At the r2SCAN meta-GGA level, RuIrO3 (P-1) shows a largest atomic moment of 0.76 μB, a magnetisation of 0.00 T and a size of the spin polarisation at Fermi level of 1 %.

According to r2SCAN+U, Ti3V10O16 (R-3m) has a largest atomic moment of 2.16 μB, a magnetisation of 0.00 T and a lead of parallel spins over the best other order of -240 meV per magnetic atom.

At the r2SCAN meta-GGA level, MnScN2 (I41/amd) shows a largest atomic moment of 3.18 μB, a magnetisation of 0.00 T and a lead of parallel spins over the best other order of -122 meV per magnetic atom.

According to r2SCAN+U+rVV10, CrP2O6 (I4/mmm) has a largest atomic moment of 2.96 μB, a magnetisation of 0.00 T and a lead of parallel spins over the best other order of -161 meV per magnetic atom.

At the r2SCAN meta-GGA level, ScSi2O6 (C2/c) (remark: the magnetic order is undecided) shows a largest atomic moment of 0.57 μB, a magnetisation of 0.05 T and a lead of parallel spins over the best other order of 0.0 meV per magnetic atom.

According to r2SCAN meta-GGA, Mn3Zn (Cmcm) has a largest atomic moment of 3.80 μB, a magnetisation of 0.76 T, a size of the spin polarisation at Fermi level of 4 % and a lead of parallel spins over the best other order of -131.5 meV per magnetic atom.

According to r2SCAN+U, Cu2WO5 (C2/m) has a largest atomic moment of 0.64 μB, a magnetisation of 0.00 T and a lead of parallel spins over the best other order of -12 meV per magnetic atom.

According to r2SCAN meta-GGA, Sc2Fe3Si3 (Cmcm) has a largest atomic moment of 2.51 μB, a magnetisation of 0.00 T, a size of the spin polarisation at Fermi level of 0.00 % and a lead of parallel spins over the best other order of -20 meV per magnetic atom.

According to r2SCAN+rVV10, CrTeI (Pmmn) (remark: the magnetic order is undecided) has a largest atomic moment of 3.17 μB, a magnetisation of 0.39 T, a size of the spin polarisation at Fermi level of 61 % and a lead of parallel spins over the best other order of 2 meV per magnetic atom.

At the r2SCAN meta-GGA level, VCrGe2 (Cm) shows a largest atomic moment of 2.66 μB, a magnetisation of 0.00 T and a size of the spin polarisation at Fermi level of 0.00 %.

At the r2SCAN meta-GGA level, Zr3Ti2Mn3 (R3m) shows a largest atomic moment of 3.07 μB, a magnetisation of 0.00 T, a size of the spin polarisation at Fermi level of 0.00 % and a lead of parallel spins over the best other order of -48 meV per magnetic atom.

At the r2SCAN meta-GGA level, ZnPdScF7 (C222_1) shows a largest atomic moment of 1.38 μB, a magnetisation of 0.00 T and a lead of parallel spins over the best other order of -33 meV per magnetic atom.

At the r2SCAN meta-GGA level, GdGaO2 (R-3m) (remark: the magnetic order is undecided) shows a largest atomic moment of 6.82 μB, a magnetisation of 0.00 T, a size of the spin polarisation at Fermi level of 0.00 % and a lead of parallel spins over the best other order of -3 meV per magnetic atom.

According to HSE06 hybrid DFT, BiUO4 (R-3m) has a largest atomic moment of 0.86 μB, a magnetisation of 0.00 T and a lead of parallel spins over the best other order of -3 meV per magnetic atom.

At the r2SCAN meta-GGA level, Mn8Al9Ge7 (P4mm) shows a largest atomic moment of 2.46 μB, a magnetisation of 0.59 T, a size of the spin polarisation at Fermi level of 42 % and a lead of parallel spins over the best other order of 10 meV per magnetic atom.

At the r2SCAN+rVV10 level, CoMo3Te4 (P-1) shows a largest atomic moment of 1.95 μB, a magnetisation of 0.00 T and a lead of parallel spins over the best other order of -38 meV per magnetic atom.

At the r2SCAN+rVV10 level, AgNbSiS4 (P2/m) shows a largest atomic moment of 0.21 μB, a magnetisation of 0.00 T, a size of the spin polarisation at Fermi level of 0.00 % and a lead of parallel spins over the best other order of -13 meV per magnetic atom.

At the r2SCAN+U+rVV10 level, CoWO3(CO3) (R3) (remark: the magnetic order is undecided) shows a largest atomic moment of 2.60 μB, a magnetisation of 0.00 T and a lead of parallel spins over the best other order of 0.0 meV per magnetic atom.

At the r2SCAN meta-GGA level, NaY4Co5C5 (P4_2/m) shows a largest atomic moment of 1.48 μB, a magnetisation of 0.00 T and a size of the spin polarisation at Fermi level of 0.00 %.

At the r2SCAN meta-GGA level, PuCuHg (Imma) shows a largest atomic moment of 5.27 μB, a magnetisation of 0.00 T, a size of the spin polarisation at Fermi level of 0.00 % and a lead of parallel spins over the best other order of -8 meV per magnetic atom.

At the r2SCAN+rVV10 level, CuTaWO7 (P-1) (remark: the magnetic order is undecided) shows a largest atomic moment of 0.72 μB, a magnetisation of 0.00 T and a lead of parallel spins over the best other order of -1 meV per magnetic atom.

At the r2SCAN meta-GGA level, Li7Fe4Co4As8 (Pmm2) shows a largest atomic moment of 2.76 μB, a magnetisation of 0.00 T and a size of the spin polarisation at Fermi level of 0.00 %.

At the r2SCAN meta-GGA level, YV5Co3 (Pmm2) (remark: the magnetic order is undecided) shows a largest atomic moment of 1.78 μB, a magnetisation of 0.09 T, a size of the spin polarisation at Fermi level of 2 % and a lead of parallel spins over the best other order of -31 meV per magnetic atom.

According to r2SCAN+U, LiLa2MnO6 (R-3) has a largest atomic moment of 2.54 μB, a magnetisation of 0.20 T, a size of the spin polarisation at Fermi level of 100 % and a lead of parallel spins over the best other order of 33 meV per magnetic atom.

According to r2SCAN meta-GGA, HfZr3Re6Zn2 (P3m1) (remark: the magnetic order is undecided) has a largest atomic moment of 0.17 μB, a magnetisation of 0.01 T, a size of the spin polarisation at Fermi level of 2 % and a lead of parallel spins over the best other order of 0.0 meV per magnetic atom.

At the r2SCAN+U level, LuCr2Mo5O12 (P1) (remark: the magnetic order is undecided) shows a largest atomic moment of 2.45 μB, a magnetisation of 0.15 T and a lead of parallel spins over the best other order of -134 meV per magnetic atom.

At the r2SCAN meta-GGA level, Nb3VN4 (P6_3/mmc) shows a largest atomic moment of 1.39 μB, a magnetisation of 0.00 T, a size of the spin polarisation at Fermi level of 0.00 % and a lead of parallel spins over the best other order of -158.8 meV per magnetic atom.

According to r2SCAN meta-GGA, CuAl2S4 (Fd-3m) (remark: the magnetic order is undecided) has a largest atomic moment of 0.15 μB, a magnetisation of 0.00 T, a size of the spin polarisation at Fermi level of 0.00 % and a lead of parallel spins over the best other order of -1 meV per magnetic atom.

According to r2SCAN+rVV10, Mn3SiBi2 (P-1) has a largest atomic moment of 3.58 μB, a magnetisation of 0.14 T, a size of the spin polarisation at Fermi level of 49 % and a lead of parallel spins over the best other order of -168 meV per magnetic atom.

According to r2SCAN meta-GGA, TiIn (P4/mmm) has a largest atomic moment of 1.07 μB, a magnetisation of 0.00 T, a size of the spin polarisation at Fermi level of 0.00 % and a lead of parallel spins over the best other order of -17.2 meV per magnetic atom.

According to DFT (PBEsol), LiCo3C (Pm-3m) has a largest atomic moment of 0.67 μB, a magnetisation of 0.46 T, a size of the spin polarisation at Fermi level of 86 % and a lead of parallel spins over the best other order of 27 meV per magnetic atom.

According to r2SCAN+U, AgFe2CrOF8 (Pnma) has a largest atomic moment of 3.96 μB, a magnetisation of 0.00 T and a lead of parallel spins over the best other order of -119 meV per magnetic atom.